Calculated properties

bare Cu(111), surface Cu atom (bonded to 9 Cu, and to Zr of the adsorbate; 0.1 Å above the adsorbate-free surface's top heavy atom) beside intact adsorbed Zr(NMe2)4, coverage 0.67 per nm² by r2SCAN+rVV10 → shortest Cu–Cu bond length 2.46 Å, length of the longest copper–copper bond 2.59 Å, copper–zirconium bond distance to the adsorbate 3.04 Å